Computed values

[DFT-LDA] In4Ga4SSe7 (space group Cm), neutral In vacancy (site 2 of 4), 48-atom cell: calculated electronic gap between occupied and empty levels = 0.000 eV
[rVV10] TaMo₃ReS₁₀ (space group Cm): bulk modulus = 56 GPa
[HSE06 hybrid DFT] FeCo3 (space group P-3m1), (10-10) surface, 6.4 Å film: E_vac − EF = 4.53 eV
[BEEF-vdW] BaPt₄Al₄ (space group I4/m), (101) surface, film thickness 8.2 Å (remark: doubtful: it includes the strain energy of another functional's geometry): γ_surf = 1.31 J/m^2
[r2SCAN meta-GGA] Pd₈PtTe₆ (space group P1), long dopant–dopant distance: minimum distance between the two platinum atoms = 4.603 angstrom
[HISS] H₂InPO₅ (space group P-1), (100) surface, film thickness 10.4 Å: electron affinity = 4.01 eV
[r2SCAN meta-GGA] Mo₄WAl (space group C2/m): volume = 15.5 Å³/atom
[SevenNet-0 (machine-learned potential)] Sr₄Cu₄Sc₃AlN₄ (space group I4mm): volume = 19.7 Å³/atom
[TASK] triclinic CaGe₂O₅: calculated energy gap = 4.33 eV
[BEEF-vdW] MgIn₂As₂, (10-10)-oriented slab, around 10 Å in thickness, indices relative to the ordered structure's axes: E_vac − EF = 4.98 eV
[HSE06 hybrid DFT] BeZnGe₂N₄ (space group I-4): calculated widest band gap in the vicinity of the Fermi level = 3.868 eV, calculated electronic gap between occupied and empty levels = 3.868 eV
[r2SCAN+D3(BJ)-ATM] Ga₅AlN₃P₃ (space group Cm), neutral Ga vacancy (next to 3 N and 1 P), supercell size: 36 atoms, reference: pure elements: E_form = 4.64 eV
[DFT (PBEsol)] In₂Al₂PSb₃ (space group Cmm2) (remark: doubtful: the gap is so narrow that the bands may be inverted): electron effective mass m* = 0.16 m_e
[PBEsol+DMFT] Co₂B (dicobalt boride) (space group I4/mcm), Zn replacing Co, 1 in every 16 substituted: maximum dynamically screened moment of a d shell in the paramagnetic state = 0.468 μB, maximum short-time (τ = 0) d-shell moment = 1.496 μB
[r2SCAN+SOC] Ir (iridium) (space group P6₃/mmc), (0001) surface, film thickness 11.1 Å: γ_surf = 2.49 J/m^2
[HSE03] AlCoNiAg (space group Pmmm) (remark: doubtful: it relaxed to a cell whose proportions differ from the given one's by over 8%): net magnetic moment μ = 0.45 μB per atom